Si4Te5Se3 in I-4 was studied in r²SCAN, where its crystal density equals 2.22 g/cm3, its energy relative to competing phases equals 32 meV per atom and its E_coh per atom equals 3.37 eV per atom.
Within r2SCANh, AgZn7Ta16O48 in C2/m is found to have a crystal density of 8.48 g/cm3 and an energy relative to competing phases of 20 meV per atom.
Within r2SCAN+rVV10, CsRbSn2I6 in Pmc21 is found to have a crystal density of 4.56 g/cm3, an energy relative to competing phases of 17 meV per atom and an E_coh per atom of 2.76 eV per atom.
Within r²SCAN, Pt2CuGa in Pmmn is found to have a crystal density of 15.57 g/cm3, an energy relative to competing phases of 39 meV per atom, an E_coh per atom of 4.99 eV per atom and a total density of states (TDOS) at E_F of 0.29 per eV per atom.
Within r²SCAN, Li2CdSiSe4 in P-421m is found to have a crystal density of 3.99 g/cm3, an energy relative to competing phases of 29 meV per atom and an E_coh per atom of 3.32 eV per atom.
KGdSiO4 in Pnma was studied in r²SCAN, where its crystal density equals 4.61 g/cm3, its energy relative to competing phases equals 33 meV per atom and its E_coh per atom equals 6.12 eV per atom.
As measured, AgFeO2 (delafossite, R-3m) has a density of 6.39 g/cm³ (single crystal, Berman balance in toluene). AgFeO2 in Pna21 was studied in r²SCAN, where its crystal density equals 5.91 g/cm3, its energy relative to competing phases equals 33 meV per atom and its E_coh per atom equals 4.39 eV per atom.
Li6MgTe4 in P63mc was studied in r²SCAN, where its crystal density equals 3.51 g/cm3, its energy relative to competing phases equals 71 meV per atom and its E_coh per atom equals 2.94 eV per atom.
Within r²SCAN, LiYMgB2N4 in P2/m is found to have a crystal density of 2.89 g/cm3, an energy relative to competing phases of 46 meV per atom and an E_coh per atom of 5.62 eV per atom.
Within r²SCAN, Rb2K3Re5O20 in I-4 is found to have a crystal density of 4.82 g/cm3 and an E_coh per atom of 5.34 eV per atom.
Within r²SCAN, Mo3OsPt2 in P4/mmm is found to have a crystal density of 15.96 g/cm3, an energy relative to competing phases of 65 meV per atom, an E_coh per atom of 6.24 eV per atom and a total density of states (TDOS) at E_F of 0.54 per eV per atom.
Y3NiSb3 in P4/nmm was studied in r²SCAN, where its crystal density equals 6.27 g/cm3, its E_coh per atom equals 4.70 eV per atom and its total density of states (TDOS) at E_F equals 0.203 per eV per atom.